Computed values

Formula & Symmetry & Case & Theory & Result \\
\hline
orthorhombic platinum silicide & - & +2.25% [010]/[100] shear strain & r2SCAN & mean nearest-neighbour (NN) spacing 2.415 Å; shortest bond length from Si to its first coordination sphere 2.415 Å; distance from Si to its farthest first-shell neighbor 2.877 Å \\
SrMgPdSn₂ & No. 22 & - & HISS & computed VBM–CBM gap 0.0 eV \\